DFT results

AlGaPAs (Pmm2) was studied in vdW-DF2, where its V/N equals 24 A^3/atom.